{"compound": "RbGdHgS3", "space_group": "Cmcm, #63", "method": "r2SCAN+rVV10", "energy offset ΔE to the next same-spin valence band [eV]": 0.00}
{"compound": "RaBiPtO6", "space_group": "P312, #149", "method": "HSE", "theoretical energy gap [eV]": 1.20}